Calculated properties

formula & case & theory & remark & thermodynamically stable charge state for all Fermi levels in the gap of bixbyite In$_2$O$_3$ [e] \\
\hline
H at an interstitial site near the interface between (001)-oriented bixbyite In$_2$O$_3$ and an amorphous Al$_2$O$_3$ overlayer & 7.3 Å into the bixbyite In2O3 from interface 1, bonded to 1 O at charge +1, bonded to 2 In at charge -1 & r2SCAN & one site in one model; shallow levels aren't counted; its depth differs with its charge & 1 \\